Computed values

## wurtzite gallium mononitride, Ru incorporated on the Ga sublattice, charge -1, spin 2, about Cs symmetry, nucleus: Ga with 4 N at 1.90 to 1.96 Å, 3.24 Å from the atom with the most spin, mean of 2 alike
PBEsol on HSE06 geometries results
remark: the ground state is unsure; the isotropic part lacks core polarization
gallium-69 contact hyperfine constant: 5.56 MHz
axial hyperfine coupling constant b of ⁶⁹Ga (with A∥ = a + 2b): -0.67 MHz

## beta-gallium sesquioxide, defect pair of Li in an interstitial position and C incorporated on the O sublattice, charge 0, spin 1/2, on the O site with 4 Ga at a mean 2.01 Å, about C1 symmetry, nucleus: Ga with 5 O at 1.92 to 2.12 Å and 1 C at 2.23 Å, 2.23 Å from the atom with the most spin
DD-PBE0 on HSE06 geometries results
remark: this charge is never the stable one; the isotropic part lacks core polarization
gallium-69 contact hyperfine constant: 315 MHz
axial hyperfine coupling constant b of ⁶⁹Ga (with A∥ = a + 2b): 28.7 MHz